First-principles data

Formula & Symmetry & Case & Functional & Remark & Result \\
\hline
SiO2 on the polar faces of 4H-SiC & - & C atom (bonded to 3 Si at 1.79 to 1.80 Å; 2.3 Å from the defect's centre; 1.0 Å into the 4H-SiC from the interface at the Si face (0001) of 4H-SiC) at a Si vacancy with added 3 H (charge -1; 3.4 Å into the 4H-SiC from the interface at the Si face (0001) of 4H-SiC) in a stack & r2SCAN ΔSCF on HSE06 geometries & atoms' shifts narrowly missed their lab check; one small model of the interface & core-level C 1s binding-energy shift (relative to the same atom without the defect) -2.12 eV \\
Ir(111), with a quarter layer of O in fcc hollows (2×2) & - & C atom (bonded to 2 H and 2 C; one of 2 alike) of intact adsorbed BuSH, coverage 0.98 per nm² & PBEsol ΔSCF on r2SCAN+rVV10 geometries & not checked against measurements; the hole is probably overscreened in this small cell & core-level C 1s binding-energy shift (relative to C bonded to 2 H and 2 C in gaseous BuSH, the lower in binding energy of 2 such, after adding the adsorbate-free surface's work function) -0.59 eV \\
4H-silicon carbide & P6$_{3}$mc & Sc substitutional on Si, 4H polytype, charge -1, on the Si site with 4 C at 1.88 to 1.89 Å, atom: C with 3 Si at 1.82 to 1.83 Å and 1 Sc at 2.11 Å, 2.1 Å from the defect & HSE06 ΔSCF on r2SCAN geometries & such values missed their lab check & core-level C 1s binding-energy shift (relative to the same site in the perfect crystal) -1.42 eV; core-level C 1s binding-energy shift (relative to the mean over C's sites in the perfect crystal) -1.45 eV \\
bare TiN(100) & - & C atom (bonded to 3 H and N; one of 4 alike) of intact adsorbed Hf(NEtMe)4, coverage 0.56 per nm² & PBEsol ΔSCF on r2SCAN+rVV10 geometries & not checked against measurements; the hole is probably overscreened in this small cell & core-level C 1s binding-energy shift (relative to C bonded to 3 H and N in gaseous Hf(NEtMe)4, a mean over 4 such atoms, after adding the adsorbate-free surface's work function) -1.50 eV \\
bare anatase-phase TiO$_{2}$ (101) substrate & - & C atom (bonded to 2 O and C) of intact adsorbed CF3COOH, coverage 0.86 × 10¹⁴ cm⁻² & PBEsol ΔSCF on r2SCAN+rVV10 geometries & not checked against measurements; less sure, as electrons probably drifted into a level that the hole pulls down & core-level C 1s binding-energy shift (relative to C bonded to 2 O and C in gaseous CF3COOH) -1.42 eV \\
bare bixbyite Y2O3(111) & - & C atom (in C3H9Si; bonded to 3 H and Si, and to Y of the surface) of reacted SiMe3Cl (split into C3H9Si (on O and Y) and Cl (on Y)), coverage 0.52 per nm² & PBEsol ΔSCF on r2SCAN+rVV10 geometries & not checked against measurements; other products may be lower & core-level C 1s binding-energy shift (relative to C bonded to 3 H and Si in gaseous SiMe3Cl) -0.59 eV \\
hydroxylated wurtzite ZnO(10-10), with 3.0 terminal OH, 3.0 bridging OH and 3.0 H2O per nm² & - & C atom (in C4H12NSi; bonded to 3 H and C; one of 2 alike) of the adsorbed product of the step O-H* + SiH2(NEt2)2 → O-SiH2(NEt2)* + HNEt2, coverage 0.75 per nm² & PBEsol ΔSCF on r2SCAN+rVV10 geometries & not checked against measurements; the product may have lower forms & core-level C 1s binding-energy shift (relative to C bonded to 3 H and C in gaseous SiH2(NEt2)2) -0.87 eV \\
clean surface of Al$_{2}$O$_{3}$ in the amorphous phase & - & C atom (bonded to 2 H, C and S) of intact adsorbed EtSH, coverage 0.90 × 10¹⁴ cm⁻² & HSE06 ΔSCF on r2SCAN+rVV10 geometries & not checked against measurements; one small patch, and a learned potential made the glass; at best metastable, as a reacted form is lower & core-level C 1s binding-energy shift (relative to C bonded to 2 H, C and S in gaseous EtSH) 0.37 eV \\
OH/H-terminated Si(100)-(2×1) (one of each per dimer, all OH on the same side of the dimer row) & - & C atom (in a molecule with no bond to the surface; bonded to H and 2 C; one of 5 alike) of intact adsorbed benzaldehyde, coverage 0.85 × 10¹⁴ cm⁻² & HSE06 ΔSCF on r2SCAN+rVV10 geometries & not checked against measurements; the surface is metastable, as it has a lower form; at best metastable, as a reacted form is lower; less sure, as electrons probably drifted into a level that the hole pulls down & core-level C 1s binding-energy shift (relative to C bonded to H and 2 C in gaseous benzaldehyde, a mean over 5 such atoms) -0.72 eV \\
bare Pt(111) & - & C atom (in C2H5; bonded to 2 H and C, and to Pt of the surface; one of 2 alike) of reacted AlEt3 (split into C2H5Al (on Pt) and 2 × C2H5 (on Pt)), coverage 0.94 per nm² & PBEsol ΔSCF on r2SCAN+rVV10 geometries & not checked against measurements; other products may be lower & core-level C 1s binding-energy shift (relative to C bonded to 2 H, C and Al in gaseous AlEt3, after adding the adsorbate-free surface's work function) -0.29 eV \\
(101) surface of α-cristobalite SiO$_{2}$ with a single-silanol density of 4.9 nm⁻² & - & C atom (in C4H13MoN2O; bonded to 3 H and N; one of 4 alike) of the adsorbed product of the step O-Mo(NMe2)3* + H2O → O-Mo(NMe2)2(OH)* + HNMe2 (earlier: Mo(NMe2)4 binds at O-H and loses NMe2 as HNMe2), coverage 0.61 × 10¹⁴ cm⁻² & HSE06 ΔSCF on r2SCAN+rVV10 geometries & not checked against measurements; not fully relaxed in its magnetic state; the product may have lower forms & core-level C 1s binding-energy shift (relative to C bonded to 3 H and N in gaseous Mo(NMe2)4) 0.42 eV \\
OH-terminated amorphous HfO$_{2}$ (6.7 OH nm⁻²) & - & C atom (in CH3Cl2Si; bonded to 3 H and Si) of reacted SiMeCl3 (split into CH3Cl2Si (on O) and Cl (on Hf)), coverage 0.84 × 10¹⁴ cm⁻² & PBEsol ΔSCF on r2SCAN+rVV10 geometries & not checked against measurements; one small patch, and a learned potential made the glass; other products may be lower & core-level C 1s binding-energy shift (relative to C bonded to 3 H and Si in gaseous SiMeCl3) -1.92 eV \\
bare Ag(111) & - & C atom (in CH3; bonded to 3 H, and to Ag of the surface) of the adsorbed product of the step AlMe3 → AlMe2* + Me*, coverage 0.87 per nm² & r2SCAN ΔSCF on r2SCAN+rVV10 geometries & not checked against measurements; the product may have lower forms & core-level C 1s binding-energy shift (relative to C bonded to 3 H and Al in gaseous AlMe3, after adding the adsorbate-free surface's work function) -2.44 eV; initial-state part of the C 1s shift (relative to C bonded to 3 H and Al in gaseous AlMe3, after adding the adsorbate-free surface's work function) 1.02 eV; final-state (screening) part of the C 1s shift (relative to C bonded to 3 H and Al in gaseous AlMe3, after adding the adsorbate-free surface's work function) -3.46 eV \\
bare Al(111) & - & C atom (in C4F4; bonded to F and 2 C; C-F 1.35 Å, C-C 1.35 to 1.45 Å) of reacted hexafluorobutadiene (split into 2 × F (on Al) and C4F4 (on Al)), coverage 0.91 per nm² & PBEsol ΔSCF on r2SCAN+rVV10 geometries & not checked against measurements; other products may be lower & core-level C 1s binding-energy shift (relative to C bonded to 2 C and F in gaseous C4F6, after adding the adsorbate-free surface's work function) -3.74 eV \\
pristine tungsten (110) substrate & - & C atom (in CH3; bonded to 3 H, and to 3 W of the surface) of the adsorbed product of the step InMe3 → InMe2* + Me*, coverage 0.88 × 10¹⁴ cm⁻² & r2SCAN ΔSCF on r2SCAN+rVV10 geometries & not checked against measurements; the product may have lower forms & core-level C 1s binding-energy shift (relative to C bonded to 3 H and In in gaseous InMe3, after adding the adsorbate-free surface's work function) 0.02 eV; initial-state part of the C 1s shift (relative to C bonded to 3 H and In in gaseous InMe3, after adding the adsorbate-free surface's work function) 2.81 eV; final-state (screening) part of the C 1s shift (relative to C bonded to 3 H and In in gaseous InMe3, after adding the adsorbate-free surface's work function) -2.79 eV \\
pristine tantalum (110) substrate & - & C atom (in C2H6Ga; bonded to 3 H and Ga, and to Ta of the surface) of the adsorbed product of the step GaMe3 → GaMe2* + Me*, coverage 0.81 × 10¹⁴ cm⁻² & RPBE ΔSCF on r2SCAN+rVV10 geometries & not checked against measurements; the product may have lower forms & core-level C 1s binding-energy shift (relative to C bonded to 3 H and Ga in gaseous GaMe3, after adding the adsorbate-free surface's work function) -1.22 eV \\
pristine copper (100) substrate & - & C atom (in C6H18N3Sn; bonded to 3 H and N; one of 6 alike) of reacted Sn(NMe2)4 (split into C6H18N3Sn (on Cu) and C2H6N (on Cu)), coverage 0.99 × 10¹⁴ cm⁻² & RPBE ΔSCF on r2SCAN+rVV10 geometries & not checked against measurements; other products may be lower & core-level C 1s binding-energy shift (relative to C bonded to 3 H and N in gaseous Sn(NMe2)4, after adding the adsorbate-free surface's work function) -1.14 eV \\
OH-terminated amorphous InGaZnO$_{4}$ (6.9 OH nm⁻²) & - & C atom (bonded to 3 F and C; one of 2 alike) of intact adsorbed hexafluoroacetylacetone (enol), coverage 0.86 × 10¹⁴ cm⁻² & r2SCAN ΔSCF on r2SCAN+rVV10 geometries & not checked against measurements; one small patch, and a learned potential made the glass; the surface is metastable, as it has a lower form; at best metastable, as a reacted form is lower; a bond of the surface opens & core-level C 1s binding-energy shift (relative to C bonded to 3 F and C in gaseous Hhfac, a mean over 2 such atoms) -1.69 eV; initial-state part of the C 1s shift (relative to C bonded to 3 F and C in gaseous Hhfac, a mean over 2 such atoms) -0.71 eV; final-state (screening) part of the C 1s shift (relative to C bonded to 3 F and C in gaseous Hhfac, a mean over 2 such atoms) -0.98 eV \\
Ru(0001), with a full layer of H in fcc hollows & - & C atom (in C16H40N4Ta, which has no bond to the surface; bonded to 2 H, N and C; one of 6 alike) of reacted Ta(NtBu)(NEt2)3 (turned into C16H40N4Ta (with H from the slab, with no bond to the surface)), coverage 0.63 per nm² & r2SCAN ΔSCF on r2SCAN+rVV10 geometries & not checked against measurements; other products may be lower; the hole is probably overscreened in this small cell; a charge-transfer final state, so the main line may lie higher & core-level C 1s binding-energy shift (relative to C bonded to 2 H, N and C in gaseous Ta(NtBu)(NEt2)3, a mean over 6 such atoms, after adding the adsorbate-free surface's work function) 1.22 eV; final-state (screening) part of the C 1s shift (relative to C bonded to 2 H, N and C in gaseous Ta(NtBu)(NEt2)3, a mean over 6 such atoms, after adding the adsorbate-free surface's work function) -0.69 eV \\
SH/H-terminated Ge(100)-(2×1) (one of each per dimer, all SH on the same side of the dimer row) & - & C atom (in C2H5Zn; bonded to 2 H, C and Zn) of the adsorbed product of the step S-H* + ZnEt2 → S-ZnEt* + C2H6, coverage 0.78 × 10¹⁴ cm⁻² & HSE06 ΔSCF on r2SCAN+rVV10 geometries & not checked against measurements; the product may have lower forms & core-level C 1s binding-energy shift (relative to C bonded to 2 H, C and Zn in gaseous ZnEt2) -1.08 eV \\
bare Co(0001) & - & C atom (bonded to 2 H and 2 C; one of 2 alike) of intact adsorbed BuOH, coverage 1.19 per nm² & RPBE ΔSCF on r2SCAN+rVV10 geometries & not checked against measurements; the hole is probably overscreened in this small cell & core-level C 1s binding-energy shift (relative to C bonded to 2 H and 2 C in gaseous BuOH, a mean over 2 such atoms, after adding the adsorbate-free surface's work function) -0.61 eV \\
carbon & Fd-3m & substitutional Al atom paired with a substitutional B atom, charge 0, atom: C with 3 C at 1.50 to 1.52 Å and 1 Al at 1.78 Å, 1.8 Å from the defect & r2SCAN ΔSCF & such values missed their lab check; one k-point can split like atoms by about 0.3 eV & core-level C 1s binding-energy shift (relative to the perfect crystal) -2.17 eV; initial-state part of the C 1s shift (relative to the perfect crystal) -2.20 eV; final-state (screening) part of the C 1s shift (relative to the perfect crystal) 0.03 eV \\
bare cubic TaN(100), distorted & - & C atom (bonded to H, C and S, and to Ta of the surface; one of 2 alike) of intact adsorbed thiophene, coverage 0.65 per nm² & RPBE ΔSCF on r2SCAN+rVV10 geometries & not checked against measurements; the thin slab distorts; the surface is metastable, as it has a lower form; the slab is probably too thin, so it may be 0.4 eV off & core-level C 1s binding-energy shift (relative to C bonded to H, C and S in gaseous thiophene, after adding the adsorbate-free surface's work function) -2.84 eV \\
pristine rhodium (111) substrate & - & C atom (in C8H13Pt; bonded to 3 H and Pt; C-Pt 2.02 Å) of the adsorbed product of the step Pt(MeCp)Me3 → Pt(MeCp)Me2* + Me*, coverage 1.01 × 10¹⁴ cm⁻² & RPBE ΔSCF on r2SCAN+rVV10 geometries & not checked against measurements; the product may have lower forms & core-level C 1s binding-energy shift (relative to C bonded to 3 H and Pt in gaseous Pt(MeCp)Me3, after adding the adsorbate-free surface's work function) -1.00 eV \\